{"compound": "Mg6AuBi2", "space_group": "P-62m", "method": "mBEEF", "average DOS within approximately ±0.4 eV of the Fermi level [states/eV per atom]": 0.266}
{"compound": "Ta2Si (ditantalum silicide)", "space_group": "I4/mcm", "system": "substitutional Re impurity at the Si site, 1 in 8", "method": "PBEsol", "average DOS within approximately ±0.4 eV of the Fermi level [states/eV per atom]": 0.658}
{"compound": "1T-niobium disulfide", "space_group": "P-3m1", "system": "substitutional C impurity at the S site, 2.78% C", "method": "HSE06", "remark": "doubtful: the cells may differ in a second way, such as a distortion that only some of them made, so their differences needn't come from the stated change", "average DOS within approximately ±0.4 eV of the Fermi level [states/eV per atom]": 0.351}
{"compound": "TiNbMo2", "space_group": "P4/mmm", "method": "HSEsol", "average DOS within approximately ±0.4 eV of the Fermi level [states/eV per atom]": 0.968}
{"compound": "Y2RuNi3Si4", "space_group": "P-4m2", "method": "BEEF-vdW", "average DOS within approximately ±0.4 eV of the Fermi level [states/eV per atom]": 0.410}
{"compound": "LaZn5Ga7", "space_group": "C2", "method": "HLE17", "remark": "doubtful", "average DOS within approximately ±0.4 eV of the Fermi level [states/eV per atom]": 0.458}
{"compound": "LaAg2Sn2", "space_group": "P4/nmm", "system": "substitutional In impurity at the Sn site (4-fold site), 25% In", "method": "vdW-DF-cx", "average DOS within approximately ±0.4 eV of the Fermi level [states/eV per atom]": 0.399}
{"compound": "Ru5NiAl6", "space_group": "P4/mmm", "system": "substitutional Mo impurity at the Ru site (site 2 of 3), 1 in 20", "method": "r2SCAN+rVV10+SOC", "average DOS within approximately ±0.4 eV of the Fermi level [states/eV per atom]": 0.565}
{"compound": "SrAuZnSi2", "space_group": "I-4m2", "system": "neutral Au-site vacancy, 25-atom cell", "method": "r2SCAN", "average DOS within approximately ±0.4 eV of the Fermi level [states/eV per atom]": 0.245}
{"compound": "La3CoAl3Sn2", "space_group": "P31m", "system": "neutral Co antisite on the La site, 27-atom cell", "method": "r2SCAN", "remark": "doubtful", "average DOS within approximately ±0.4 eV of the Fermi level [states/eV per atom]": 0.446, "spin polarization P close to the Fermi level [%]": 3.53, "total spin magnetic moment of the cell [Bohr magnetons]": 2.69, "maximum atom-resolved spin moment [Bohr magnetons]": 1.860}
{"compound": "LiFePb2O6", "space_group": "R3", "system": "neutral O-site vacancy (next to 1 Fe), 40-atom cell", "method": "MS0", "average DOS within approximately ±0.4 eV of the Fermi level [states/eV per atom]": 0.154, "spin polarization P close to the Fermi level [%]": -33.06, "total spin magnetic moment of the cell [Bohr magnetons]": 8.05, "maximum atom-resolved spin moment [Bohr magnetons]": 2.939}
{"compound": "YCo2Ni2Sn6", "space_group": "Fmm2", "method": "MS-PBEl", "average DOS within approximately ±0.4 eV of the Fermi level [states/eV per atom]": 0.550}
{"compound": "Ta3Ru2Al", "space_group": "P4/mmm", "system": "neutral Al-site vacancy, 24-atom cell", "method": "HSEsol", "average DOS within approximately ±0.4 eV of the Fermi level [states/eV per atom]": 0.417}
{"compound": "Zr3CoSi3", "space_group": "C2/m", "system": "neutral Zr vacancy (8-fold site), 42-atom cell", "method": "BEEF-vdW", "average DOS within approximately ±0.4 eV of the Fermi level [states/eV per atom]": 0.583}
{"compound": "Ta6Mo5Co", "space_group": "Immm", "method": "PBEsol", "average DOS within approximately ±0.4 eV of the Fermi level [states/eV per atom]": 0.623}
{"compound": "SrCuO2", "space_group": "Cmcm", "system": "As substituting for O (3-fold site), 1 in 16", "method": "WC", "average DOS within approximately ±0.4 eV of the Fermi level [states/eV per atom]": 0.239}
{"compound": "Sr2Cu3Se2O2", "space_group": "I4/mmm", "system": "neutral Se-site vacancy, 36-atom cell", "method": "SG4", "remark": "doubtful: a missing or small moment may come from starting with too little spin, or none", "average DOS within approximately ±0.4 eV of the Fermi level [states/eV per atom]": 0.301}
{"compound": "YNiP2", "space_group": "I-4m2", "system": "Se substituting for P, 1 in 18", "method": "GAM", "average DOS within approximately ±0.4 eV of the Fermi level [states/eV per atom]": 0.303}
{"compound": "Co3NiSi8", "space_group": "C2/m", "method": "LDA", "average DOS within approximately ±0.4 eV of the Fermi level [states/eV per atom]": 0.281}
{"compound": "Ag3Al5", "space_group": "P3m1", "system": "Zn substituting for Ag (site 2 of 6), 16.7% Zn", "method": "HSE06", "remark": "doubtful: the k-mesh, or the interpolation on it, may be too coarse", "average DOS within approximately ±0.4 eV of the Fermi level [states/eV per atom]": 0.287}
{"compound": "TiNbMnRu", "space_group": "P4mm", "system": "substitutional Re impurity at the Mn site, 1 in 8", "method": "PBEsol", "average DOS within approximately ±0.4 eV of the Fermi level [states/eV per atom]": 0.407}
{"compound": "Pt3In8Ga", "space_group": "Pm-3m", "system": "neutral Pt-site vacancy, 24-atom cell", "method": "rMS-RPBEl", "average DOS within approximately ±0.4 eV of the Fermi level [states/eV per atom]": 0.351}
{"compound": "ScZn2Ga2", "space_group": "I4/mmm", "system": "substitutional Si impurity at the Ga site, 1 in 10", "method": "PBEsol", "average DOS within approximately ±0.4 eV of the Fermi level [states/eV per atom]": 0.262}
{"compound": "RuRh2Co2", "space_group": "P3m1", "system": "substitutional Au impurity at the Co site (next to 9 Co and 3 Rh), 8.33% Au", "method": "PBEsol", "average DOS within approximately ±0.4 eV of the Fermi level [states/eV per atom]": 1.252, "spin polarization P close to the Fermi level [%]": -9.07, "total spin magnetic moment of the cell [Bohr magnetons]": 18.22, "maximum atom-resolved spin moment [Bohr magnetons]": 1.795}